Calculated properties

compound & space group & functional & result \\
\hline
PrGaTeO₆ & P3̄1c & r²SCAN & effective mass of holes in the a–b plane 6.6 m_0; m*_h,∥c 4.0 m_0 \\
CsICl₂ & R3̄m & r2SCAN+rVV10 & effective mass of holes in the a–b plane 6.4 m_0; m*_h,∥c 1.7 m_0 \\
MoB₂O₆ & C2 & r²SCAN & effective mass of holes in a direction inclined at 12° to [101] 2.0 m_0; effective mass of holes in a direction inclined at 17° to [101̄] 2.1 m_0; m_h* along b 9.0 m_0 \\
C₈H₁₆Cl₂O₄Pu & P1̄ & r2SCAN+rVV10 & m_h at 15° to [001] 11 m_0; hole mass 25° off the bc-plane normal 26 m_0 \\
Ba₃Mn₂V₄O₁₄F₂ & C2/m & r2SCAN+U & m_h* along b 24 m_0 \\
β-RbCuC₂ & - & r²SCAN & effective mass of holes in the a–b plane 5.3 m_0; m*_h,∥c 0.43 m_0 \\
Cs2RbHg2F7 & I4/mmm & r²SCAN & effective mass of holes in the a–b plane 1.1 m_0 \\
chursinite (Hg₃AsO₄) & - & r²SCAN & effective mass of holes in a direction inclined at 8° to [101̄] 0.37 m_0; m_h* along b 1.3 m_0; effective mass of holes in a direction inclined at 22° to [101] 1.3 m_0 \\
Mn₂Ga₂Se₅ (manganese gallium selenide) & P3̄m1 & r2SCAN+rVV10 & effective mass of holes in the a–b plane 0.49 m_0 \\
Li₄Sc₃NpSe₈ (lithium scandium neptunium selenide) & R3̄m & r²SCAN & effective mass of holes in the a–b plane 0.67 m_0; m*_h,∥c 12 m_0 \\
ICl & P2₁/c & r2SCAN+rVV10 & effective hole mass along a direction tilted 18° from the normal to the a–b plane 1.8 m_0; m_h* along b 4.4 m_0; hole effective mass at 18° from the a axis 5.9 m_0 \\
FrTcO₄ (francium technetium oxide) & I4₁/amd & r²SCAN & effective mass of holes in the a–b plane 7.2 m_0; m*_h,∥c 8.3 m_0 \\
KNaCu₂Se₂ (potassium sodium copper selenide) & P3̄m1 & r²SCAN & effective mass of holes in the a–b plane 0.33 m_0; m*_h,∥c 11 m_0 \\
Cs2KVOF5 & I4mm & r2SCAN+U & effective mass of holes in the a–b plane 35 m_0 \\
Ca₂GaSbO₆ & P2₁/c & r²SCAN & hole effective mass at 2° from the a axis 2.4 m_0; effective hole mass along a direction tilted 2° from the normal to the a–b plane 3.1 m_0; m_h* along b 3.2 m_0 \\
LiTmO₂ (lithium thulium oxide) & Pnma & r²SCAN & hole eff. mass (a direction) 2.3 m_0; m*_h,∥c 2.9 m_0; m_h* along b 3.1 m_0 \\